First-principles data

formula  space group  case  method  remark  result
Y4Au2InGa  R-3m  -  SCAN  -  density of states within about 0.2 eV of the Fermi level 0.516 states/eV per atom
Ni4In3Sn2Sb  P3m1  -  DFT-PBEsol  -  density of states within about 0.2 eV of the Fermi level 0.388 states/eV per atom
TaN  P6_3/mmc  -  DFT-PBEsol  -  density of states within about 0.2 eV of the Fermi level 0.466 states/eV per atom
Ca3MgZn2N2Bi2  Pm  -  DFT (r2SCAN)  -  density of states within about 0.2 eV of the Fermi level 0.059 states/eV per atom
MgLa2CoAu  P4/mmm  -  WC  -  density of states within about 0.2 eV of the Fermi level 0.613 states/eV per atom
In4AlPSb4  R3m  -  DFT (r2SCAN)  -  density of states within about 0.2 eV of the Fermi level 0.037 states/eV per atom; shear modulus (Hill average) 23.78 GPa; Young's modulus (Hill average) 61.31 GPa; elastic constant C11 81.14 GPa; elastic constant C12 32.99 GPa; elastic constant C13 27.88 GPa
Mn7Co  R-3m  -  HISS  -  density of states within about 0.2 eV of the Fermi level 0.485 states/eV per atom; spin polarisation near the Fermi level -48.35 %; largest spin moment on one atom 4.416 μB
Mo4IrCoSi2  P-4m2  -  DFT (r2SCAN)  -  density of states within about 0.2 eV of the Fermi level 0.527 states/eV per atom; spin polarisation near the Fermi level 64.78 %; largest spin moment on one atom 1.464 μB; orbital moment of the most magnetic element 0.031 μB
CsCl-type TiIr  -  at a pressure of 4 GPa  v2-sregTM  -  density of states within about 0.2 eV of the Fermi level 1.707 states/eV per atom
TiVB2  Pmc2_1  -  DFT-PBEsol  -  density of states within about 0.2 eV of the Fermi level 0.429 states/eV per atom
CoGa2Al6  P-62m  -  HSE03+SOC  -  density of states within about 0.2 eV of the Fermi level 0.248 states/eV per atom
YbCo2Ga2  I4/mmm  -  DFT (r2SCAN)  doubtful: the average over energy may be far from the value at the Fermi level itself, and can even change the other way  density of states within about 0.2 eV of the Fermi level 1.959 states/eV per atom
TiRuAs  P-62m  with the lattice vectors of TiFeAs  OFR2  -  density of states within about 0.2 eV of the Fermi level 0.667 states/eV per atom
MgCuSTe  P4/mmm  at a pressure of 4.5 GPa  SCAN  -  density of states within about 0.2 eV of the Fermi level 0.370 states/eV per atom; mean Fermi velocity 5.565 10⁵ m/s
Ba3Sr5Mg  Imm2  -  DFT-PBEsol  -  density of states within about 0.2 eV of the Fermi level 1.091 states/eV per atom
MoCu  Pmma  with the lattice vectors of MoIr  OFR2  -  density of states within about 0.2 eV of the Fermi level 0.748 states/eV per atom; mean Fermi velocity 3.823 10⁵ m/s
Co3Al2B2  Cmmm  -  hybrid DFT (HSE06)  -  density of states within about 0.2 eV of the Fermi level 0.382 states/eV per atom
MnCoPd2  C2/m  on the lattice of MnCoNi2  DFT (LDA)  -  density of states within about 0.2 eV of the Fermi level 1.248 states/eV per atom; mean Fermi velocity 2.911 10⁵ m/s; largest spin moment on one atom 0.000 μB
TiOsFeAl  F-43m  +3.6% biaxial strain in the (001) plane  DFT (LDA)  -  density of states within about 0.2 eV of the Fermi level 0.905 states/eV per atom; mean Fermi velocity 2.650 10⁵ m/s; spin polarisation near the Fermi level -34.49 %; largest spin moment on one atom 0.630 μB; magnetocrystalline anisotropy (positive for an easy axis) -0.215 meV/atom; magnetocrystalline anisotropy per volume (positive for an easy axis) -2.604 MJ/m³
Pt4Cu3Sn  I4/mmm  -  SG4  -  density of states within about 0.2 eV of the Fermi level 0.342 states/eV per atom
CdSnSSe  Pmm2  -  optB86b-vdW  -  density of states within about 0.2 eV of the Fermi level 0.255 states/eV per atom
HfTi2Te6  P-31m  -2.4% isotropic strain within the (0001) plane  r²SCAN+D3(BJ)  doubtful: the average over energy may be far from the value at the Fermi level itself, and can even change the other way  density of states within about 0.2 eV of the Fermi level 0.401 states/eV per atom
TiMoCo6  P-6m2  -  AM05  -  density of states within about 0.2 eV of the Fermi level 0.970 states/eV per atom
TiV5Cr2  I4/mmm  -  DFT (r2SCAN)  doubtful: a missing or small moment may come from starting with too little spin, or none  density of states within about 0.2 eV of the Fermi level 1.498 states/eV per atom
Ba2YZrO6  C2/m  at a pressure of 5 GPa  DFT (LDA)  doubtful: the average over energy may be far from the value at the Fermi level itself, and can even change the other way  density of states within about 0.2 eV of the Fermi level 1.037 states/eV per atom
AgO2F  C2221  -  rev-vdW-DF2  -  density of states within about 0.2 eV of the Fermi level 0.166 states/eV per atom
RhSbTe  Pmn21  -  OFR2  -  density of states within about 0.2 eV of the Fermi level 0.160 states/eV per atom
Sc4AsTe4  I4/m  -  MS1  -  density of states within about 0.2 eV of the Fermi level 0.369 states/eV per atom
Ni3Li  Pmm2  -  DFT (r2SCAN)  -  density of states within about 0.2 eV of the Fermi level 0.785 states/eV per atom; mean Fermi velocity 2.872 10⁵ m/s; spin polarisation near the Fermi level -65.05 %; shear modulus (Hill average) 61.77 GPa; Young's modulus (Hill average) 162.2 GPa; largest spin moment on one atom 0.692 μB
Rh  -  -  OFR2  -  density of states within about 0.2 eV of the Fermi level 1.291 states/eV per atom; mean Fermi velocity 6.181 10⁵ m/s
Ti8Rh  I4/mmm  at 12 GPa  SOGGA11  -  density of states within about 0.2 eV of the Fermi level 1.745 states/eV per atom
MgIrSn2  Cmcm  -  WC  -  density of states within about 0.2 eV of the Fermi level 0.292 states/eV per atom